| Compound | Symmetry | Theory | Result | measured |
|---|---|---|---|---|
| KSc8Se6S6 | #164 | r²SCAN | shear modulus 16 GPa; Young's modulus 40 GPa | - |
| V3Be2Si(1 1 1) | #63 | r²SCAN | surface energy 3.0 J/m2 | - |
| TaRh2B2 | #152 | r²SCAN | volume 12 Å³/atom | - |
| Li4Mg2Bi2Se | #164 | HSE | theoretical band gap 1.5 eV | - |
| La4Si3O12 | I-43d | r²SCAN | density 5.01 g/cm³; energy above competing phases 38 meV/atom; cohesive energy 6.86 eV/atom | La4Si3O12 (hexagonal, P63/m): density = 5.3 g/cm³ |
| Zr12Sn2TcSiO32 | P1 | HSE | theoretical band gap 3.6 eV | - |
| YZrRe3Ir(0001) | #186 | r²SCAN | surface energy 2.5 J/m2 | - |
| Nb3Cu2Pb2 | #65 | r²SCAN | density 9.61 g/cm³; cohesive energy 4.58 eV/atom; states at Fermi level 0.583 per eV per atom | - |